DFT results

Formula; Symmetry; Case; Functional; Result; experiment
D019 Mg0.75Cd0.25; -; -; PET-OMat-S (machine-learned potential); E_form -0.1 eV atom⁻¹; formation enthalpy = -22.6 kJ/mol for Mg3Cd (298 K)
TiMo2; P21/m, #11; -; DFT (PBEsol); near-Fermi-level density of states (DOS, window half-width ≈ 0.2 eV) 0.884 states/eV per atom; -
simple cubic Ge; Pm-3m, #221; Sn_Ge, substitution level 1/32; DFT (PBE); near-Fermi-level density of states (DOS, window half-width ≈ 0.4 eV) 0.482 states/eV per atom; -
Ba3ZrSn2O9; P-3m1, #164; neutral Va_Sn, 45-atom simulation cell; DFT (PBEsol); "avg. 1NN radial relaxation around the defect (+ outward, − inward) 0.118 Å; maximum host-atom displacement 0.222 Å"; -
orthorhombic CsPbBr3(010); -; 6.8 Å thick film; DFT (PBEsol); CBM depth below vacuum 2.4 eV; -
SnSi2Ge3(11-20); P3m1, #156; H-capped slab of thickness 8.2 Å; DFT (PBE); CBM depth below vacuum 3.5 eV; -
CuPt-ordered InGaSb2; R3m; (11-20) surface, 11.4 Å film; LAK; IP 4.7 eV; -
HfZrSi2O8; I-4; Ga substituting for Si (site 1 of 2), 1 in 4; LAK; "total magnetization of the cell 1 Bohr magnetons; largest atomic spin magnetic moment 0.111 Bohr magnetons"; -